1. pristine copper (111) substrate, intact adsorbed AlMe2Cl, coverage 1.14 per nm²: r2SCAN on r2SCAN+rVV10 geometries work function of the adsorbate-covered surface 4.83 eV
2. clean (110)-oriented RuAl surface, reacted AlMeCl2 (split into CH3AlCl (on Ru) and Cl (on Al and Ru)), coverage 1.00 per nm²: r2SCAN on r2SCAN+rVV10 geometries (remark: other products may be lower) work function of the adsorbate-covered surface 4.81 eV
3. pristine rhodium (111) substrate, intact adsorbed CF3COOH, coverage 1.01 per nm²: r2SCAN on r2SCAN+rVV10 geometries work function of the adsorbate-covered surface 5.34 eV
4. pristine NiSi(010) in the Pnma setting with b as the smallest lattice parameter, intact adsorbed Si2H6, coverage 0.89 per nm²: r2SCAN on r2SCAN+rVV10 geometries (remark: the thin slab distorts; the surface is metastable, as it has a lower form; at best metastable, as a reacted form is lower) work function of the adsorbate-covered surface 4.62 eV
5. pristine molybdenum (110) substrate, intact adsorbed HNMe2, coverage 0.89 per nm²: r2SCAN on r2SCAN+rVV10 geometries work function of the adsorbate-covered surface 3.75 eV
6. pristine ruthenium (0001) substrate, reacted SiH4 (split into SiH (on Ru) and 3 × H (on Ru)), coverage 0.99 per nm²: r2SCAN on r2SCAN+rVV10 geometries (remark: other products may be lower) work function of the adsorbate-covered surface 4.86 eV
7. pristine tungsten (110) substrate, adsorbed product of the step EtSH → SEt* + H* (EtSH dissociates at a bond to H), coverage 0.88 per nm²: r2SCAN on r2SCAN+rVV10 geometries (remark: the product may have lower forms) work function of the adsorbate-covered surface 4.06 eV
8. clean (100)-oriented TiN surface, intact adsorbed Zr(NMe2)4, coverage 0.86 per nm²: r2SCAN on r2SCAN+rVV10 geometries work function of the adsorbate-covered surface 2.43 eV
9. pristine iridium (111) substrate, reacted MoOCl4 (split into Cl3MoO (on Ir) and Cl (on Ir)), coverage 0.98 per nm²: r2SCAN on r2SCAN+rVV10 geometries (remark: other products may be lower) work function of the adsorbate-covered surface 5.48 eV
10. clean Si-Co-Si trilayer-terminated CoSi$_{2}$(111), reacted acetic acid (split into C2H3O (on Co and Si) and OH (on Si)), coverage 0.91 per nm²: r2SCAN on r2SCAN+rVV10 geometries (remark: other products may be lower) work function of the adsorbate-covered surface 4.74 eV
11. bare NiAl(110), reacted Cl2 (split into 2 × Cl (on Al and Ni)), coverage 1.08 per nm²: r2SCAN on r2SCAN+rVV10 geometries (remark: other products may be lower) work function of the adsorbate-covered surface 4.81 eV
12. pristine (001) facet of C54-type TiSi$_{2}$, reacted InMe3 (split into C2H6In (on Si and Ti) and CH3 (on Si)), coverage 0.64 per nm²: r2SCAN on r2SCAN+rVV10 geometries (remark: the thin slab distorts; the surface is metastable, as it has a lower form; other products may be lower) work function of the adsorbate-covered surface 3.62 eV
13. bare cubic TaN(100), distorted, intact adsorbed H2O, coverage 0.65 per nm²: r2SCAN on r2SCAN+rVV10 geometries (remark: the thin slab distorts; the surface is metastable, as it has a lower form; at best metastable, as a reacted form is lower) work function of the adsorbate-covered surface 3.03 eV